Computed values

amorphous InGaZnO4 of low density (5.24 g/cm³), O atom (bonded to 1 In, 1 Ga and 1 Zn at 1.84 to 2.12 Å), defect-free, quenched sample 1 by DFT (r2SCAN) (remark: such values missed their lab check; a learned potential made the glass; the sign means little, as η is near 1) -> quadrupole coupling C_Q of ¹⁷O 4.18 MHz, field-gradient asymmetry η 0.98
polar orthorhombic (Pca21) Hf0.5Zr0.5O2 with Ca on 6.25% of the cation sites and Nb on 12.5% of the cation sites, stress-free, one quasi-random Hf13Zr13Nb4Ca2O64 cell, single domain, axis 1 the long one and 3 along the polarization as counted from fluorite by r2SCAN+rVV10 (remark: not checked against measurements) -> piezoelectric constant e33 -1.70 C/m², piezoelectric constant e31 -1.95 C/m², piezoelectric constant e32 -1.83 C/m², piezoelectric constant e15 -0.19 C/m², piezoelectric constant e24 0.84 C/m²